Simulation summary

r²SCAN+rVV10 run on Si(110) slab with H atoms on the remaining surface sites, band of the Si-H stretch of SiH bonded to three Si (the lower in wavenumber of 2 such; one mode per cell) at the reacting site after the step H2O(g) → OH* + H* (at two bonded surface atoms (bare Si and bare Si)), cell area 1.3 nm² (remark: the product may have lower forms) finished: harmonic frequency = 2095 cm^-1, anharmonic wavenumber estimated from a Morse potential = 2012 cm^-1, harmonic frequency with H replaced by D = 1506 cm^-1
GGA-PBEsol run on β-Si₃N₄(0001) covered with NH₂ (6.0 nm⁻²) and NH (6.0 nm⁻²), band of the skeletal bend at Si bonded to C, N and two O (mixed with the Si-C stretch of C bonded to two C and Si; the highest in wavenumber of 3 such; one mode per cell) at the reacting site after the step N-H* + SiPh(OMe)3 → N-SiPh(OMe)2* + MeOH, cell area 1.5 nm² (remark: such values missed their lab check in r2SCAN+rVV10; the product may have lower forms) finished: harmonic frequency = 723 cm^-1
rev-vdW-DF2 run on α-cristobalite SiO2(101) with 4.9 NH2 per nm², band of the Si-N stretch of NH bonded to Hf and Si (one mode per cell) at the reacting site after the step N-H* + Hf(NEtMe)4 → N-Hf(NEtMe)3* + HNEtMe, 1.6 nm² cell (remark: such values missed their lab check in r2SCAN+rVV10; one of several forms of this termination; the product may have lower forms) finished: harmonic frequency = 912 cm^-1
GGA-PBEsol run on bare Ru(0001), band of the Si-H stretch of SiH bonded to three Ru (one mode per cell) at the reacting site before the step SiH2* → SiH* + H* (earlier: SiH4 dissociates at its bond to H, then the fragment gives H to the face), 1.0 nm² cell (remark: such values missed their lab check in r2SCAN+rVV10; one H had left the Si atom beforehand, which the equation doesn't show) finished: harmonic frequency = 2095 cm^-1